compound; space group; case; functional; remark; result
vanadium disilicide; P6_222, No. 180; Cl in an interstitial position (Cl_i); LAK + defect scattering theory; "not checked against measurements; only the initial slope, as a whole at.% may add far less"; residual resistivity in the dilute limit (averaged over directions) 99.9 μΩ cm per at.%
low-cristobalite SiO2(101) with 4.9 single silanol groups per square nanometre; -; "reaction O-AlEt2* + NH3 → O-AlEt(NH2)* + C2H6 (co-reactant's ligand exchange; following O-H* + AlEt3 → O-AlEt2* + C2H6; the grafted Al is bonded to one O and one OH of the surface), surface cell area 1.63 nm²"; r²SCAN+rVV10; not checked against measurements; "adsorption energy before reaction (negative if bound) -1.04 eV; reaction energy (from the separated reactants to the separated products) -0.53 eV; reaction energy (from the separated reactants to the separated products, at the best site found) -1.33 eV; reaction energy (from the separated reactants to the adsorbed products, before desorption) -0.87 eV; desorption energy of the gaseous product 0.34 eV"
chlorine-covered silicon (001) 2×1 surface; -; "reaction P(SiH3)3(g) + Cl* → P(SiH3)2* + SiH3Cl(g) (exchange with a surface group; the two bonds swap partners) at a surface Ge atom next to Ge, surface cell area 2.36 nm²"; ωB97M-V//r²SCAN+rVV10; not checked against measurements; "adsorption energy before reaction (negative if bound) -0.39 eV; reaction energy (from the separated reactants to the separated products) -0.46 eV; reaction energy (from the separated reactants to the adsorbed products, before desorption) -0.32 eV"
gas-phase dissociative ionization e⁻ + SnF4(py) → SnF3(py) + F⁺ + 2 e⁻; -; py: pyridine; PBE0-D3(BJ)//ωB97X-D3(BJ); not checked against measurements; thermochemical threshold energy at 0 K 22.07 eV
amorphous In2O3; -; O atom (bonded to 3 In at 2.02 to 2.05 Å), pristine structure from quench run 2; r²SCAN; "such values missed their lab check; a learned potential made the glass"; "quadrupole coupling C_Q of ¹⁷O 5.52 MHz; field-gradient asymmetry η 0.31"
ZrCp(NMe2)3 adsorbed on 4H-SiC(0001), with one OH on each top Si atom; -; coverage 1.02 per nm², intact; r²SCAN+rVV10 in VASP; "not checked against measurements; an idealized termination"; adsorption energy (negative if bound) -0.85 eV
the reaction Cu(dmap)2* → Cu(CH3N(CH3)CH2C(CH3)O)(dmap)* + H* on Al-terminated θ-CuAl2(001); -; dmap: 1-dimethylamino-2-propoxide; rev-vdW-DF2; "this method missed its lab check; the barrier may be too low, as DFT didn't follow the whole path"; "activation barrier from the adsorbed reactant 1.26 eV; energy of the transition state relative to the gas-phase reactant -3.34 eV"
decomposition of adsorbed SiH2CH2CHCH2 to adsorbed CH2CHCH2 and adsorbed SiH2 on Co/Si-terminated CoSi(100); -; -; rev-vdW-DF2; this method missed its lab check; activation barrier from the adsorbed reactant 0.97 eV
oxidative addition reaction Ru(C6H6) + SiH2Cl2 → Ru(SiH2Cl)(C6H6)Cl in the gas phase; -; -; collision theory for hard spheres 5 Å across; "not checked against measurements; no saddle was found, and the real rate may be far lower; one step's saddle wasn't found in DFT; needs a change of spin, so may be far slower; may be far slower at low pressure"; "log10 of an upper bound on the rate constant in cm³ molecule⁻¹ s⁻¹ (100 °C, singlet path, high-pressure limit) -9.6; log10 of an upper bound on the rate constant in cm³ molecule⁻¹ s⁻¹ (200 °C, singlet path, high-pressure limit) -9.5; log10 of an upper bound on the rate constant in cm³ molecule⁻¹ s⁻¹ (300 °C, singlet path, high-pressure limit) -9.5; log10 of an upper bound on the rate constant in cm³ molecule⁻¹ s⁻¹ (400 °C, singlet path, high-pressure limit) -9.4"
a single Rh adatom on Rh(111) with Ge in a quarter of its top layer; -; -; transition-state theory on PBEsol; "not checked against measurements; the added element's arrangement is assumed; the prefactor is assumed, and may be tenfold off"; "rate per path of exchange with a surface atom (25 °C) 3.7e-07 s⁻¹; rate per path of exchange with a surface atom (100 °C) 0.0023 s⁻¹; rate per path of exchange with a surface atom (250 °C) 51 s⁻¹; rate per path of exchange with a surface atom (400 °C) 13000 s⁻¹"
InGaZnO4 (amorphous, low density, 5.53 g/cm³); -; "O atom (bonded to 1 In and 3 Zn; 2.54 Å from the defect) at an O vacancy (charge +2; the missing O was bonded to 1 In and 3 Zn; nearest metals Zn at 2.1 Å, In at 2.2 Å, Zn at 2.7 Å, Zn at 2.8 Å and Ga at 3.3 Å)"; LAK on r²SCAN geometries; "such values missed their lab check; a learned potential made the glass"; quadrupole coupling C_Q of ¹⁷O -3.21 MHz
indium mononitride; -; substitutional Ni on the In site (Ni_In), atoms exchanged with reservoirs of the pure elements; rev-vdW-DF2 with HSE06 band edges; "an unsure finite-size correction; not checked against measurements"; "formation energy with Fermi level in mid gap 2.19 eV; most stable charge with Fermi level in mid gap 0.00 e"